Computed values

We ran PBEsol on rescaled r2SCAN geometries on a self-supporting film (orientation (100), thickness 0.44 nm) of CoSi2 (#225) (3-atomic-layer slab, Si termination on both surfaces, 300 K, current ∥ [001]) (remark: not checked against measurements) and found that its ballistic conductance per width is 7.78 G₀/nm, its ballistic conductance per cross-sectional area is 1.36 ×10¹⁵ S/m², its ratio to the bulk's ballistic conductance per area is 1.69 and its ratio to the bulk's conductivity (at the same constant relaxation time) is 1.74.
When a self-supporting film (orientation (111), thickness 0.5 nm) of TiSi2 (#70) ([1-10] transport at 300 K, thickness of 8 atomic layers, both outermost layers Si, each 0.28 Å from the subsurface Si layer as cut, lattice parameters ordered a < b < c) is calculated with PBEsol on rescaled r2SCAN geometries (remark: not checked against measurements; partly reconstructed from the ideal cut), the ballistic conductance per width (Fermi level shifted by -0.2 eV) is 2.30 G₀/nm, the ballistic conductance per width (Fermi level shifted by -0.1 eV) is 2.45 G₀/nm, the ballistic conductance per width (Fermi level shifted by +0.1 eV) is 1.74 G₀/nm and the ballistic conductance per width (Fermi level shifted by +0.2 eV) is 1.46 G₀/nm.